## α-cristobalite SiO$_{2}$(101) surface with 4.9 single silanol groups per nm², C atom (in C2H7HfO2S; bonded to 3 H and O; one of 2 alike) of the adsorbed product of the step O-Hf(OMe)3* + H2S → O-Hf(OMe)2(SH)* + MeOH (earlier: Hf(OMe)4 monomer binds at O-H and loses OMe as MeOH), adsorbed at a surface density of 0.61 × 10¹⁴ per cm²
HSE06 ΔSCF on r²SCAN+rVV10 geometries results
remark: its lab check passed, but had no case like this; the product may have lower forms
C 1s core-level binding energy (CLBE, from the surface's pre-adsorption vacuum level, aligned to one measured peak): 291.87 eV

## Ru(0001) slab with an ordered (2×2) overlayer of O adatoms in threefold hcp positions (¼ monolayer), C atom (bonded to 2 F and C, and to O of the surface) of intact adsorbed hexafluorobutadiene, adsorbed at a surface density of 0.99 × 10¹⁴ per cm²
RPBE ΔSCF on r²SCAN+rVV10 geometries results
remark: its lab check passed, but had no case like this; at best metastable, as a reacted form is lower; a bond of the surface opens
BE(C 1s) relative to the Fermi edge with single-line experimental calibration: 289.74 eV

## bare Mo(110), C atom (bonded to 3 H and C; one of 2 alike) of intact adsorbed AlMe2(OiPr), coverage 0.89 per nm²
PBEsol ΔSCF on r²SCAN+rVV10 geometries results
remark: its lab check passed, but had no case like this; at best metastable, as a reacted form is lower
BE(C 1s) relative to the Fermi edge with single-line experimental calibration: 284.86 eV